First-principles data

At the HSE06 level, an O vacancy with 2 neighboring O replaced by 2 N, near the a-SiO2/a-InGaZnO4 interface (depth in a-SiO2 = 1.6 Å, relative to interface 1) (remark: one site in one model; a metastable level; includes a wider rearrangement of the stack; this method missed its lab check) shows an ε(+3/+2) − E_VBM, a-InGaZnO4 of 2.21 eV and an ε(+2/+1) − E_VBM, a-InGaZnO4 of 1.68 eV.
According to r2SCAN, substitutional N on an O site near the amorphous Al2O3/amorphous InGaZnO4 interface (depth in a-InGaZnO4 = 0.6 Å, relative to interface 2) (remark: one site in one model; one charge is only metastable; the glass itself may hold the carrier; includes a wider rearrangement of the stack; an unsure charge correction; the same calculation in HSE06 missed its lab check) has an ε(+2/+1) − E_VBM, a-InGaZnO4 of -0.27 eV.
At the HSE06 level, carbon substituting for oxygen together with added hydrogen near the amorphous HfO2/amorphous InGaZnO4 interface (depth in a-InGaZnO4 = 0.9 Å, relative to interface 1) (remark: one site in one model; the glass itself may hold the carrier; the passivant doesn't stay bonded at the defect; includes a wider rearrangement of the stack; an unsure charge correction; its depth differs with its charge; this method missed its lab check) shows an ε(+7/+5) − E_VBM, a-InGaZnO4 of 1.86 eV.